MS0 gives a Co_Ni center (site 2 of 2) in rhombohedral Ni₃TiSi₈ (space group R3̄m, no. 166) (1 in 12) (remark: doubtful: it includes the strain energy of another functional's geometry) a ΔE_sub of -0.73 eV.
GGA-PBEsol gives a Te_Ca center in orthorhombic CuCa₂O₃ (space group Immm, no. 71) (1 in 10) (remark: doubtful: two programs disagree under PBEsol) a ΔE_sub of 5.82 eV.
BEEF-vdW predicts that a Pb_Cu center (site 1 of 2) in orthorhombic Cu₃SbS₄ (space group Pmn2₁, no. 31) (1 in 12) (remark: doubtful: it includes the strain energy of another functional's geometry) has a ΔE_sub of 0.16 eV.
GGA-PBEsol predicts that Cd substituting for Ga (next to 1 Ga, 5 Hf and 3 Zn) in Hf3ZnGa3 (space group C2/m) (1 in 18) has a ΔE_sub of 1.27 eV.
PET-OMat-S (machine-learned potential) predicts that an Au_Zn center in trigonal ZnPdY (space group P31m, no. 157) (1 in 9) has a ΔE_sub of -0.45 eV.
HSE predicts that a Ge_Si center in tetragonal RhLaMgSi₂ (space group I4̄m2, no. 119) (1 in 10) has a ΔE_sub of -0.01 eV.
SevenNet-0+D3(BJ) (machine-learned potential) gives Br substituting for O (3-fold site) in HfNb3O6 (space group R-3) (1 in 24) a ΔE_sub of 3.24 eV.
r2SCAN+SOC gives Si substituting for Ge in TiCoGe (space group Pnma) (1 in 8) (remark: doubtful: it includes the strain energy of another functional's geometry) a ΔE_sub of -0.61 eV.
r²SCAN gives Ag substituting for Pt (next to 8 Nb and 4 Pt) in Nb2Pt3 (space group C2/m) (1 in 21) a ΔE_sub of 1.89 eV.
r²SCAN predicts that a Ga_Ti center in ilmenite-type TiNiO₃ (1 in 8) (remark: not the ground state) has a ΔE_sub of 5.41 eV.
DFT-LDA gives a P_C center in trigonal In₂V₄CN (space group P3̄m1, no. 164) (1 in 4) (remark: doubtful: it includes the strain energy of another functional's geometry) a ΔE_sub of 1.37 eV.
r²SCAN gives a Zn_Ga center in tetragonal GaPd₅P (space group P4/mmm, no. 123) (1 in 4) a ΔE_sub of 0.39 eV.